Computed values

formula & case & functional & remark & result \\
\hline
Cu(cod) adsorbed on Al-terminated θ-CuAl2(001) & cod: 1,5-cyclooctadiene & RPBE//rev-vdW-DF2 & the same calculation in rev-vdW-DF2 missed its lab check & formation energy (against Cu(s), CH4(g) and H2(g)) 9.48 eV \\
SiH$_{2}$(CH$_{3}$)$_{2}$ + OH → SiH(CH$_{3}$)$_{2}$ + H$_{2}$O (abstraction, gas phase) & - & ωB97M-V//ωB97X-D3(BJ) & - & Eckart tunneling factor at the highest transition state (100 °C) 1; Eckart tunneling factor at the highest transition state (200 °C) 1; Eckart tunneling factor at the highest transition state (300 °C) 1; Eckart tunneling factor at the highest transition state (400 °C) 1 \\
pristine RuAl (110) facet & F atom (bonded to C; one of 6 alike) of intact adsorbed hexafluoroacetylacetone (enol), adsorbate coverage of 1.00 per nm² & r2SCAN ΔSCF on r2SCAN+rVV10 geometries & not checked against measurements & core-level F 1s binding-energy shift (relative to F bonded to C in gaseous Hhfac, 1.32 Å from its heavy neighbour, after adding the adsorbate-free surface's work function) -2.20 eV; initial-state part of the F 1s shift (relative to F bonded to C in gaseous Hhfac, 1.32 Å from its heavy neighbour, after adding the adsorbate-free surface's work function) -0.26 eV; final-state (screening) part of the F 1s shift (relative to F bonded to C in gaseous Hhfac, 1.32 Å from its heavy neighbour, after adding the adsorbate-free surface's work function) -1.94 eV \\
F-terminated m-ZrO$_{2}$($\bar{1}$11) (18.0 F nm⁻²) & etch step *ZrF5 + *O + HF(g) + H2O(g) → *ZrF5-F + *O-H + H2O(g) (HF splitting its H-F bond over ZrF5 and O, with H2O as the proton's relay), cell area 1.33 nm² & RPBE//r2SCAN+rVV10 & not checked against measurements; a barrierless path may exist; a higher saddle may lie on the way; other bonds change too; the product is barely a minimum; the product isn't quite the equation's; the saddle covers only a later part of the step; the saddle covers only part of the step; the saddle may be that of another motion; the surface is metastable, as it has a lower form & reverse barrier (from the adsorbed products) -0.17 eV \\
gas-phase reaction GaMe(NH2)2 → Ga(NH2)2 + Me & - & a collision-limit estimate on r2SCAN-D4//PBE0-D3(BJ) & not checked against measurements; a structure keeps a stray imaginary mode & log10 of an upper bound on the high-pressure rate constant in s⁻¹ (200 °C) -16.0; log10 of an upper bound on the high-pressure rate constant in s⁻¹ (300 °C) -10.2; log10 of an upper bound on the high-pressure rate constant in s⁻¹ (400 °C) -6.0 \\
clean anatase TiO$_{2}$(101) surface & surface O atom (bonded to 3 Ti; 2.4 Å below the surface's top heavy atom; one of 6 alike) & PBEsol ΔSCF on r2SCAN+rVV10 geometries & - & core-level O 1s binding energy (from the vacuum level, calibrated to one measured line) 536.25 eV; core-level O 1s binding-energy shift (relative to the substrate's own line) 0.58 eV \\
gaseous GaF3(OMe2)⁻ & doublet, in loosely held pieces, anion of: (dimethyl ether)trifluorogallium & ωB97X-D3(BJ) & - & shortest Ga-F distance 1.829 Å; Ga-O distance 4.582 Å \\
cyclo[CH(O)CH$_{2}$CH$_{2}$CHCHCH](ads) + O(ads) → cyclo[CCHCH(O)CH$_{2}$CH$_{2}$CH](ads) + OH(ads) on Ru(0001) & - & rev-vdW-DF2 & this method missed its lab check & activation barrier from the separately adsorbed reactants 1.66 eV \\
a-InGaZnO (In:Ga:Zn = 1:3:2) & O atom (bonded to 1 In and 2 Ga; 3.35 Å from the defect) at an O vacancy holding one H (charge -1; as H on metal; the missing O was bonded to 2 In and 1 Ga; nearest metals In at 1.4 Å, In at 1.8 Å, Ga at 2.3 Å, Zn at 3.4 Å and Zn at 3.4 Å) & LAK on r2SCAN geometries & such values missed their lab check; a learned potential made the glass; metals trap two of the electrons, and in HSE06 such forms are almost never as stable as charge +1 & quadrupole coupling C_Q of ¹⁷O 4.94 MHz \\
CH$_{2}$CHO(a) → CH$_{2}$CO(a) + H(a) on the Mo(110) facet & - & harmonic transition-state theory on r2SCAN+rVV10//rev-vdW-DF2 & the same calculation in rev-vdW-DF2 missed its lab check on barriers & log10 of the forward rate constant in s⁻¹ (200 °C) 8.1; log10 of the forward rate constant in s⁻¹ (300 °C) 9.1; log10 of the forward rate constant in s⁻¹ (400 °C) 9.7; log10 of the backward rate constant in s⁻¹ (300 °C, per site at unit coverages) 5.2 \\
otherwise H-passivated Si(001)-2×1 surface with rebonded SB steps & reaction GeH4(g) → GeH3* + H* (dissociative adsorption; GeH3 goes to the Ge atom and H to the Si atom) at two neighbouring rebonded atoms at a step's foot (bare Si and bare Ge), surface supercell of 4.73 nm² & transition-state theory on RPBE//r2SCAN+rVV10 & r2SCAN+rVV10 missed its lab check on barriers & log10 of the rate of crossing the barrier in s⁻¹ (from the gas at 1 Torr, per free site, 400 °C) 2.7; log10 of the rate of crossing the barrier in s⁻¹ (from the gas at 1 Torr, per free site, 600 °C) 2.7; log10 of the rate of crossing the barrier in s⁻¹ (from the gas at 1 Torr, per free site, 800 °C) 2.8; log10 of the rate of crossing the barrier in s⁻¹ (from the gas at 1 Torr, per free site, 1000 °C) 2.9 \\
gaseous TaCl4(NHMe) & name: tetrachloro(methylamido)tantalum & ωB97X-D3(BJ) & - & zero-point energy 1.635 eV \\
NH$_{3}$-assisted hydrolysis of the Si-Br bond of Si(SiH$_{3}$)$_{3}$-Br (cluster model of halogen-etched Si) in water & 3 additional explicit water molecules, 1 M etchant, associative pathway, not the lowest path found & r2SCAN-D4/SMD//B3LYP-D4 & this method missed its lab check; rough, as a constrained structure stands in for a saddle & Gibbs energy barrier at 25 °C (largest rise from the reactants or any minimum reached first) 31.8 kJ/mol \\
baddeleyite-type HfO$_{2}$ & Hf-site B, charge state -1, B relaxed off-center, resembling an interstitial–vacancy pair & DFT (PBEsol) & - & on-site force constant of B (softest direction) 14.8 eV/Å²; on-site force constant of B (intermediate direction) 38.8 eV/Å²; on-site force constant of B (stiffest direction) 52.1 eV/Å² \\
sublimation 1/4 Zn4(OCH2tBu)4(Et)4(s) → ZnC7H16O(g) & molecular solid, space group: P42/n, formula units per primitive cell: 2 & r2SCAN+rVV10//rev-vdW-DF2 & the same calculation in rev-vdW-DF2 missed its lab check on differences between like compounds & static sublimation energy (no vibrations) 171.3 kJ/mol; sublimation enthalpy at 298 K 166.7 kJ/mol \\
clean silicon (001) surface with a 2×1 reconstruction & reaction H2O(g) → OH* + H* (dissociative adsorption) at the two atoms of one dimer (bare Si and bare Si), surface supercell of 2.36 nm² & r2SCAN+rVV10 & - & O-Si distance at the transition state (a bond that the reaction forms) 1.82 Å; H-Si distance at the transition state (a bond that the reaction forms) 1.88 Å; O-H distance at the transition state (a bond that the reaction breaks) 1.24 Å; lower bound on the transition state's imaginary frequency 1286 cm-1 \\
wurtzite AlN with 4.17% Gd on the cation sublattice & σ = 0, single SQS configuration, Al$_{46}$Gd$_{2}$N$_{48}$ & r2SCAN+rVV10 & this method missed its lab check & electromechanical coupling kt² 7.2 % \\
amorphous In-Ga-Zn oxide (In:Ga:Zn = 5:1:3) & O atom (bonded to 3 In and 1 Zn; to 3 In without the defect; 2.53 Å from the defect) at interstitial H (charge -1; as H on metal; nearest metals In at 2.0 Å, In at 2.1 Å, In at 2.3 Å, Zn at 2.8 Å and Ga at 3.4 Å) & LAK on r2SCAN geometries & such values missed their lab check; a learned potential made the glass; usually not the lowest form at this charge; the sign means little, as η is near 1 & quadrupole coupling C_Q of ¹⁷O 3.13 MHz \\
a-Si$_{3}$N$_{4}$ with 4.3 NH$_{2}$/nm² and 4.3 NH/nm² & reaction [C2H3O2]* + MoCl5 → Cl* + [C2H3O2]MoCl4 at a full inhibitor layer of acetic acid (bound by AcOH + NH2* → C2H3O2* + NH3; 4.3 per nm²), less one molecule per cell,, supercell area of 1.16 nm² & HSE06-D3(BJ)//r2SCAN+rVV10 & not checked against measurements; its edge-sharing tetrahedra may be unusually reactive; one patch of a glass that a learned potential made; the slab has a lower form & transition-state energy (relative to the separated reactants) 0.99 eV; activation barrier (from the adsorbed state) 2.31 eV; reaction energy (from the separated reactants to the separated products) -0.03 eV \\
process NH$_{3}$ + Zr(OH)$_{3}$(OZr(OH)$_{3}$) → Zr(OH)$_{3}$(NH$_{2}$) + Zr(OH)$_{4}$ in the aqueous phase & pure water as a continuum only, non-dissociated solutes at 1 mol/L & LC-ωPBE-D3(BJ)/SMD//B3LYP-D4 & checked against only a few measurements & Gibbs energy of reaction at 25 °C 68.4 kJ/mol \\
adsorbate-free TiN(100) & ordered monolayer of the thiol C6H6S (R-SH → RS* + ½ H2, R = phenyl), 3.2 molecules/nm², 2 per cell & BEEF-vdW on rev-vdW-DF2 geometries & this kind of calculation missed its lab check; such changes were mostly too negative & change in work function on coating 1.14 eV \\
[BiF$_{4}$(H$_{2}$O)]⁻(aq) & dist. sq. pyramidal, mult. = 1 & ωB97M-V/SMD//B3LYP-D4 with no outer waters & - & lowest Wiberg bond order from Bi to F 0.38; highest Wiberg bond order from Bi to F 0.49; Wiberg bond order from Bi to water 0.15 \\
aqueous [Ca(C2H4NO2)(H2O)5]⁺ & pentagonal bipyramidal, singlet, ligand bound by 2 carboxyl O; ligand, in any protonation state: glycinate & B3LYP-D4/C-PCM with 12 explicit outer waters & - & mean bond length from Ca to the ligand's carboxyl O 2.498 Å; mean bond length from Ca to water 2.424 Å; number of hydrogen bonds donated to the outer waters 10; number of hydrogen bonds accepted from the outer waters 7 \\
saddle point for the gas-phase SiH$_{3}$N(CH$_{3}$)$_{2}$ + HCOOH → SiH$_{3}$OCHO + HN(CH$_{3}$)$_{2}$ protonolysis reaction & S = 0 pathway & ωB97X-D3(BJ) & - & magnitude of the imaginary frequency 724 cm-1; total Hirshfeld charge on the first reactant's atoms 0.23 e \\